strontium dicarbide (SrC2) [C2/m, monoclinic]; hybrid DFT (HSE06); mean bond length at the Sr site for 9-fold coordination 2.907 Å